Task: estimate the MACE-MPA-0 (machine-learned potential) result for MgCN2 (R-3m) (-0.5% biaxial strain in the (11-20) plane).
Answer: mean atomic volume 11.4 Å³/atom

Q: What does r2SCAN+SOC give for Au₈In₂PbSb₄Sn (Cmmm)?
A: The mean atomic volume is 23.2 Å³/atom.

Q: What does r2SCAN+D3(BJ) give for phosphorus trifluoride (Ama2)?
A: The mean atomic volume is 16.3 Å³/atom.

Task: estimate the PBE+U result for Cs₂Ge₂NiO₆ (C222₁).
Answer: mean atomic volume 18.2 Å³/atom